Computed values

PET-OMat-S (machine-learned potential) run on PbPtSr [P2_13, cubic] finished: atomic volume = 30.5 Å^3/atom
HSE06@PBE run on Sn2PbZnO6 [R3, rhombohedral] finished: calculated band-gap energy = 1.92 eV
hybrid DFT (HSE06) run on Hg2ZnS2Se [Cmc2_1, orthorhombic], on the lattice of CdHg2S2Se finished: calculated band-gap energy = 0.83 eV
DFT (LDA) run on MnO4 [P2/m], spins ferromagnetic (remark: doubtful: it includes the strain energy of another functional's geometry) finished: formation energy = -1.08 eV/atom
Stillinger-Weber (force field) run on ordered Hg0.6Zn0.4Se [R3m, rhombohedral] finished: elastic modulus C44 = 17.62 GPa, ν_H = 0.332, polycrystalline longitudinal sound velocity = 3.462 km/s, polycrystalline shear wave velocity = 1.738 km/s, elastic-constant Debye temperature T_D = 196.4 K
PET-OMat-S (machine-learned potential) run on In4Se3S2 [C2/m, monoclinic] (remark: without LO-TO splitting) finished: maximum zone-center phonon frequency (no LO-TO splitting) = 232 cm-1
rVV10 run on C5H4N2O3Te2 [P-1, triclinic] (remark: doubtful: the cell isn't fully relaxed) finished: atomic volume = 13.5 Å^3/atom
DFT-PBEsol run on IrBiS [P213], -2.4% uniaxial strain along [001] finished: atomic volume = 19.0 Å^3/atom
DFT-PBEsol run on Sn5SSe3Te [I4mm, tetragonal] (remark: doubtful: the gap is so narrow that the bands may be crossed or inverted) finished: calculated E_g (direct) = 0.217 eV
mTASK run on Hf3SSeTe4 [P3m1], -0.8% biaxial strain in the (0001) plane finished: calculated band-gap energy = 0.00 eV
TM run on ZrPoTe [P6_3mc, hexagonal] finished: calculated band-gap energy = 0.00 eV
hybrid DFT (HSE06) run on MnCuO2 [P-1, triclinic], -2% uniaxial strain along [100] finished: maximum first-shell Mn–neighbour separation r_max = 1.913 angstrom, mean strain normal to the load axis = 0.530 %